Simulation summary

formula & space group & system & method & remark & lowest-magnitude ⁵⁵Mn principal HFCC A_ii [MHz] & principal value of A(⁵⁵Mn) with the second-largest magnitude [MHz] & A(⁵⁵Mn) principal value of largest magnitude [MHz] & contact hyperfine coupling of manganese-55 arising from core spin polarization [MHz] \\
\hline
wurtzite ZnO & P63mc & Mn on Zn's site, charge +1, spin 2, about Cs symmetry, nucleus: Mn with 4 O at 1.88 to 1.94 Å, part of the defect and with the most spin & HSE06 & transition-metal guests' couplings missed their lab check; the orbital term is left out, and may be large & -73.1 & -139 & -159 & -234 \\
gallium nitride (GaN) & - & Mn-for-Ga substitution (Mn_Ga), charge -1, spin 5/2, about C3v symmetry, nucleus: Mn with 4 N at 2.07 to 2.08 Å, part of the defect and with the most spin & HSE06 & transition-metal guests' couplings missed their lab check; the orbital term is left out, and may be large & -108 & -108 & -108 & -224 \\